{"compound": "MgTiAuZn", "space_group": "F4̄3m", "method": "MS-PBEl", "cell volume per atom [A^3/atom]": 16.6}
{"compound": "SrCO3", "space_group": "Ama2", "method": "PBEsol", "formation energy per atom [eV per atom]": -2.31, "measured": "SrCO3 (strontianite, Pnma): formation enthalpy -1218.7 kJ/mol, or -2.5262 eV/atom (298 K)"}